DFT results

Q: What does Boltzmann equation in r2SCAN give for Sr3Sc2Ge3O12 garnet?
A: The r2SCAN Boltzmann-equation mean phonon linewidth relative to frequency at 300 K is 1.27 %.

Task: estimate the mBJ result for CdBe3Se4 (#160).
Answer: calculated difference between the lowest direct gap and the fundamental band gap in mBJ 0.00 eV

Task: estimate the hybrid DFT (HSE06) result for Sr3GeN3 (#148).
Answer: cell volume per atom 18.9 Å3/atom

Q: What does r2SCAN with spin-orbit coupling give for CaTa2N3 (#193)?
A: The signed inversion gap at the r2SCAN level (positive if normal, negative if inverted) is -0.65 eV.